1. P4/nmm ZrSiS(001) on P-3m1 MgI2(0001): r2SCAN+rVV10 with HSE06 band edges (remark: this method failed a lab check: a barrier's change between two metals on one substrate) electron injection barrier 2.09 eV, hole injection barrier 2.05 eV